Compound & Space group & Method & Result \\
\hline
Fe4Pt3Au & P4/mmm & PBE & atomic volume 14.3 Å³/atom \\
K2ThF6 & P-62m & HSE06 & calculated energy band gap 8.87 eV \\
GaAlP₂ & P6₃mc, hexagonal & r2SCANh & E_form -0.65 eV per atom \\
Na₂Sn₂Sb & P1̄, triclinic & r²SCAN & ρ 4.11 g/cm3; cohesive energy per atom 2.40 eV per atom; Fermi-level density of states 0.11 per eV per atom \\